When silver substituting for gold (14-fold site) in Au4ScCa3 (P4/mmm) (1 in 16) is calculated with r2SCAN, the substitution energy E_sub is 1.08 eV.

We ran HSE06+D3(BJ) on P substituting for Se in Ta2CrS5Se (Cm) (1 in 4) (remark: doubtful: the cell isn't fully relaxed) and found that its substitution energy E_sub is 1.49 eV.

When hafnium substituting for zinc in SnZnSb2 (I-42d) (1 in 8) is calculated with r2SCAN+rVV10 (remark: doubtful: it includes the strain energy of another functional's geometry), the substitution energy E_sub is 1.56 eV.

When nickel substituting for lead (site 1 of 2) in Pb3O4 (Pbam) (1 in 12) is calculated with r2SCAN, the substitution energy E_sub is 1.41 eV.